{"compound": "*Al(C2H5)2 + *RhF6 → *Al(C2H5)2F + *RhF5 on the mixed Al/Rh-terminated RhAl(110) surface", "method": "rev-vdW-DF2", "remark": "this method missed its lab check; only an estimate, as no saddle converged; the top lies below the separated reactants or products", "activation barrier from reactants adsorbed at infinite separation [eV]": -1.09}
{"compound": "the reaction Ru(chd)(CO)3* + O* → Ru(CO)3* + cyclo[CH(O)CH2CH2CHCHCH]* on Ru(0001) precovered with 5.0 O per nm²", "system": "1.59 nm² cell, chd: 1,3-cyclohexadiene", "method": "r2SCAN+rVV10//rev-vdW-DF2", "remark": "the same calculation in rev-vdW-DF2 missed its lab check on clean surfaces' barriers; the layer rearranges into a higher form than its reference, and a lower one may exist; only an estimate, as no saddle converged", "activation barrier from reactants adsorbed at infinite separation [eV]": 3.00}
{"compound": "the reaction H2O* + I* → HI* + OH* on Cu(111)", "method": "r2SCAN+rVV10//rev-vdW-DF2", "remark": "the same calculation in rev-vdW-DF2 missed its lab check", "activation barrier from reactants adsorbed at infinite separation [eV]": 1.74}
{"compound": "HBr* + O* → OH* + Br* on tetragonal MoSi2 (112), Si-terminated surface", "method": "rev-vdW-DF2", "remark": "this method missed its lab check; the surface itself rearranges; the top lies below the separated reactants or products", "activation barrier from reactants adsorbed at infinite separation [eV]": -0.06}
{"compound": "surface reaction between MoO2Cl2* and SiH3* giving MoO2Cl* and SiH3Cl* on molybdenum (111)", "method": "optB88-vdW//rev-vdW-DF2", "remark": "the same calculation in rev-vdW-DF2 missed its lab check; only an estimate, as no saddle converged", "activation barrier from reactants adsorbed at infinite separation [eV]": 2.46}
{"compound": "reaction Ir(hfac)* + O* → Ir* + CF3C(O)2CHC(CF3)O* on Ir(211)", "system": "hfac: hexafluoroacetylacetonate", "method": "rev-vdW-DF2", "remark": "this method missed its lab check; the barrier may be too low, as DFT didn't follow the whole path; a much lower path may exist", "activation barrier from reactants adsorbed at infinite separation [eV]": 2.00}
{"compound": "reaction RhCp(CO)2* + O* → RhCp(CO)* + CO2* on Rh(211)", "method": "optB88-vdW//rev-vdW-DF2", "remark": "the same calculation in rev-vdW-DF2 missed its lab check; a bond is so stretched that an adsorbate may be little more than its pieces; the saddle is only one stage's, and another may be higher; the barrier may be far too high, as the path may not begin at the reactant's lowest pose; DFT didn't follow the whole path", "activation barrier from reactants adsorbed at infinite separation [eV]": 1.59}
{"compound": "conversion of RuF5* + SiH3* to RuF4* + SiH3F* on the Ru/Si-terminated (110) slab of RuSi in its CsCl-type phase", "method": "optB88-vdW//rev-vdW-DF2", "remark": "the same calculation in rev-vdW-DF2 missed its lab check; the saddle has no imaginary mode on a rigid slab; further bonds break past the saddle", "activation barrier from reactants adsorbed at infinite separation [eV]": 1.20}
{"compound": "C2H2* + O* -> CHC* + OH* on Co (0001)", "method": "optB88-vdW//rev-vdW-DF2", "remark": "the same calculation in rev-vdW-DF2 missed its lab check", "activation barrier from reactants adsorbed at infinite separation [eV]": 1.51}
{"compound": "SiI* + H* → HI* + Si* on NbSi2 (10-12), Si-terminated surface", "method": "RPBE//rev-vdW-DF2", "remark": "a pose with a barely broken bond is lower; the saddle is mainly another motion than the bond's breaking", "activation barrier from reactants adsorbed at infinite separation [eV]": 1.98}
{"compound": "the reaction SiH4* + Cl* → SiH3* + HCl* on Si-terminated TaSi2(10-12)", "method": "rev-vdW-DF2", "remark": "this method missed its lab check; only an estimate, as no saddle converged", "activation barrier from reactants adsorbed at infinite separation [eV]": 1.64}
{"compound": "reaction NiCp(NO)* + O* → Ni(cyclo[CCHCHCHCH])(NO)* + OH* on Ni(111)", "method": "RPBE//rev-vdW-DF2", "activation barrier from reactants adsorbed at infinite separation [eV]": 1.44}
{"compound": "the reaction Al(N(CH3)2)2* + TiF4* → Al(N(CH3)2)2F* + TiF3* on Al-terminated γ-TiAl(110)", "method": "optB88-vdW//rev-vdW-DF2", "remark": "the same calculation in rev-vdW-DF2 missed its lab check", "activation barrier from reactants adsorbed at infinite separation [eV]": 0.42}
{"compound": "WO2(CH3)Cl* + H* -> WO2Cl* + CH4* on W (110)", "method": "optB88-vdW//rev-vdW-DF2", "remark": "the same calculation in rev-vdW-DF2 missed its lab check; the saddle is only one stage's, and another may be higher; DFT didn't follow the whole path", "activation barrier from reactants adsorbed at infinite separation [eV]": 1.42}